crystal  system  method  remark  result
Zr at the coincidence boundary between Mo (110) and Ru (0001)  solute coverage 1 atom per 1.05 nm², 15:16 coincidence cell, 24.7° rotation, Ru strained 3% and 0.9%  RPBE  the same calculation in r2SCAN missed its lab check; an idealized interface, with no sites tried inside the Ru  Rice-Wang change in the work of separation per solute atom (negative if embrittling) (solute on the Ru fracture surface) -0.25 eV
Al at the Ru(0001)/Ti(0001) coincidence interface  solute coverage 1 atom per 1.01 nm², 16:13 coincidence cell, 13.9° rotation, Ti strained 2.2% and 2.2%  r²SCAN  this method missed its lab check; an idealized interface, with no sites tried inside the Ti; the conductor would break within itself first  Rice-Wang change in the work of separation per solute atom (negative if embrittling) (solute on the Ti fracture surface) 1.12 eV; change in the work of separation per area (solute on the Ti fracture surface) 0.18 J/m²
F at the Σ7 (0001) twist grain boundary in hcp Ru  one solute atom per 1.33 nm²  RPBE  only its sign in r2SCAN was checked against measurements  Rice-Wang change in the work of separation per solute atom (negative if embrittling) (solute at its most stable site on either fracture surface) -3.45 eV
Mn substituting for Al at the coincidence interface of NiAl(110) with Ta-terminated WC-type TaN(0001)  one impurity atom per 1.51 nm², near-coincidence match of 13:20 surface cells, in-plane rotation 16.1°, misfit accommodated by straining TaN 1.5% and -0.6%  GGA-PBEsol  the same calculation in r2SCAN missed its lab check; an idealized interface, with no sites tried inside the TaN; the conductor would break within itself first  Rice-Wang change in the work of separation per solute atom (negative if embrittling) (solute on the TaN fracture surface) 2.55 eV
manganese substituting for nickel at the Σ5 (210)[001] symmetric tilt grain boundary in fluorite NiSi₂  1 solute atom per 1.30 nm²  RPBE  not checked against measurements; the cut leaves faces that lie above the crystal's plain ones  Rice-Wang change in the work of separation per solute atom (negative if embrittling) (solute at its most stable site on either fracture surface) 0.75 eV
W substituting for Al at the Σ5 (210)[001] symmetric tilt grain boundary in RuAl with the CsCl structure  1 solute atom per 1.19 nm²  r²SCAN  not checked against measurements; the host has moments that may be an artifact  Rice-Wang change in the work of separation per solute atom (negative if embrittling) (solute at its most stable site on either fracture surface) 0.04 eV; change in the work of separation per area (solute at its most stable site on either fracture surface) 0.01 J/m²; free-surface segregation energy from a substitutional site in bulk RuAl (negative if bound) (solute at its most stable site on either fracture surface) 0.21 eV
Zn_Al substitutional defect at the (112) symmetric [11̄0]-tilt grain boundary in θ-CuAl₂  1 solute atom per 0.83 nm²  RPBE  not checked against measurements; the fracture surfaces are metastable  Rice-Wang change in the work of separation per solute atom (negative if embrittling) (solute at its most stable site on either fracture surface) -0.37 eV
interstitial C at the coincidence interface of Si-terminated CoSi2(111) with Ta-terminated WC-type TaN(0001)  one solute atom per 0.86 nm², matched at 7:12 surface cells, rotated by 10.9°, TaN strained by -2.2% and -2.2%  r²SCAN  this method missed its lab check; an idealized interface, with no sites tried inside the TaN; it's nearly two separate defects in one place; the conductor would break within itself first  Rice-Wang change in the work of separation per solute atom (negative if embrittling) (solute on the CoSi2 fracture surface) 0.75 eV; change in the work of separation per area (solute on the CoSi2 fracture surface) 0.14 J/m²
La at the bcc Mo Σ9 (221)[11̄0] symmetric tilt GB  1 solute atom per 0.89 nm²  r²SCAN  only its sign was checked against measurements  Rice-Wang change in the work of separation per solute atom (negative if embrittling) (solute at its most stable site on either fracture surface) -2.21 eV; change in the work of separation per area (solute at its most stable site on either fracture surface) -0.40 J/m²
Cu-for-Si substitution at the CSL interface of tetragonal MoSi₂(110) and WC-type TaN(0001) (Ta-terminated)  one impurity atom per 0.71 nm², near-coincidence match of 4:9 surface cells, in-plane rotation 0.1°, misfit accommodated by straining TaN 2.8% and 2.5%  GGA-PBEsol  the same calculation in r2SCAN missed its lab check; an idealized interface, with no sites tried inside the TaN; the conductor would break within itself first  Rice-Wang change in the work of separation per solute atom (negative if embrittling) (solute on the MoSi2 fracture surface) 0.16 eV
Mn substituting for Si at the coherent interface of C54 TiSi2(001) with O-terminated α-quartz SiO2(0001)  one solute atom per 0.59 nm², matched at 1:1 surface cells, rotated by 0.1°, SiO2 strained by -2.9% and -3.4%, with a the shortest axis and c the longest  r²SCAN  this method missed its lab check; an idealized interface, with no sites tried inside the SiO2; may depend strongly on the coverage; the host has moments that may be an artifact; the conductor would break within itself first; the fracture surfaces are metastable; the bare oxygen-rich face may have a lower form  Rice-Wang change in the work of separation per solute atom (negative if embrittling) (solute on the TiSi2 fracture surface) 0.19 eV; change in the work of separation per area (solute on the TiSi2 fracture surface) 0.05 J/m²
Zn at the fcc Cu Σ13 (431)[1̄11] symmetric tilt boundary  1 solute atom per 0.98 nm²  GGA-PBEsol  only its sign in r2SCAN was checked against measurements  Rice-Wang change in the work of separation per solute atom (negative if embrittling) (solute at its most stable site on either fracture surface) -0.19 eV